formula & space group & method & bulk modulus B [GPa] \\
\hline
CaYPd$_4$In$_2$ & P$\bar{6}$m2 & MACE-MPA-0 (machine-learned potential) & 59 \\
BaCaGe$_2$O$_6$ & Fm$\bar{3}$m & rigid-ion Morse (force field) & 199 \\
Na2Pd3 & Immm & MACE-MPA-0 (machine-learned potential) & 44 \\
Pd$_2$Cu$_3$In & P$\bar{6}$2m & PET-MAD-S 1.6 (machine-learned potential) & 98 \\
Ti$_3$Nb$_3$W$_2$Al$_4$ & I4/mmm & MACE-MPA-0 (machine-learned potential) & 169 \\
TiGe3C4 & P3m1 & PBEsol & 178 \\
Na$_2$YLiI$_5$Br & P1 & PET-OMat-S (machine-learned potential) & 10 \\
Zr$_4$S$_3$SeTe$_4$ & P3m1 & rVV10 & 32 \\
LiBaInSb$_2$ & I$\bar{4}$m2 & PBEsol & 38 \\
Sc$_2$SnN$_3$ & Immm & PBEsol & 164 \\
Ba$_2$ZnSeO$_6$ & Fm$\bar{3}$m & PET-OMat-S (machine-learned potential) & 119 \\
Cs$_2$Zn$_2$SnTe$_4$ & C2/m & PBEsol & 23 \\
NiPtO3 & R-3 & CHGNet 0.3.0 (machine-learned potential) & 145 \\
YAlO2S & P4mm & HISS & 135 \\
CaCu2SiP & I4mm & HSE06 & 93 \\
SrAg$_2$S$_2$ & P$\bar{3}$m1 & HISS+SOC & 60 \\